Computed values

formula & system & functional & remark & elastic constant C11 [GPa] & elastic constant C22 [GPa] & elastic constant C33 [GPa] & elastic constant C23 [GPa] & elastic constant C13 [GPa] & elastic constant C12 [GPa] \\
\hline
Ca- and W-codoped o-HfO$_{2}$ (Pca2₁), Ca at 3.12% and W at 3.12% of the cation sublattice & stress-free, one quasi-random Hf30CaWO64 cell, single domain, axis 1 the long one and 3 along the polarization as counted from fluorite & DFT-PBEsol & not checked against measurements & 363 & 384 & 373 & 127 & 110 & 142 \\